{"compound": "amorphous Al2O3/amorphous In3GaZn2O8 heterostructure", "system": "Ga atom (bonded to 4 O at 1.81 to 1.87 Å; 3.4 Å from the defect's centre; 0.2 Å into the amorphous In3GaZn2O8 from the interface) at an O vacancy with added NH (charge +3; spin moment 1 μB; 1.0 Å into the amorphous In3GaZn2O8 from the interface) in a stack", "method": "PBEsol ΔSCF on HSE06 geometries", "remark": "atoms' shifts narrowly missed their lab check; one small model of the interface; includes a wider rearrangement of the stack; atoms move off their sites", "initial-state part of ΔEB(Ga 2p) w.r.t. the mean EB of interior sites in amorphous In3GaZn2O8 with the defect absent [eV]": 0.39, "Ga 2p final-state shift, referenced to the mean peak position in the interior of the pristine amorphous In3GaZn2O8 [eV]": 0.17}